Simulation summary

Meep, on r²SCAN with the gap of HSE06 run on Ga11Ti2V11O48 (P1, No. 1) finished: wire grid polarizer contrast ratio at 193 nm = 58.2 dB
Meep, on r²SCAN with the gap of HSE06 run on RbKBaYSe3I (P2_1/m, No. 11) (remark: a lower bound) finished: wire grid polarizer contrast ratio at 193 nm = 64.4 dB
Meep, on r²SCAN+U with the gap of HSE06 run on NiV2O6 (P-1) finished: wire grid polarizer contrast ratio at 193 nm = 35.9 dB, transmittance of the wire-grid polariser at a wavelength of 193 nm = 26 %
Meep, on r²SCAN with the gap of HSE06 run on MgGaON (Pca2_1, No. 29) finished: wire grid polarizer contrast ratio at 193 nm = 10.1 dB, transmittance of the wire-grid polariser at a wavelength of 193 nm = 54 %
Meep, on r²SCAN+rVV10 with the gap of HSE06 run on lead metastannate (PbSnO3) (R3c, No. 161) finished: wire grid polarizer contrast ratio at 193 nm = 37.0 dB, transmittance of the wire-grid polariser at a wavelength of 193 nm = 16 %
Meep, on r²SCAN run on Ta3WNi4B4 (Pm), gap: HSE06, wavelength: 193, period: 100, width: 30, height: 150 finished: wire grid polarizer contrast ratio at 193 nm = 25.4 dB, transmittance of the wire-grid polariser at a wavelength of 193 nm = 30 %
Meep, on r²SCAN+U with the gap of HSE06 run on wolframite-type MnMoO4 (P2/c) finished: wire grid polarizer contrast ratio at 193 nm = 30.3 dB, transmittance of the wire-grid polariser at a wavelength of 193 nm = 29 %
Meep, on r²SCAN run on Ac2AsI2 (R-3m, No. 166), gap: HSE06, wavelength: 193, period: 100, width: 30, height: 150 finished: wire grid polarizer contrast ratio at 193 nm = 25.8 dB, transmittance of the wire-grid polariser at a wavelength of 193 nm = 28 %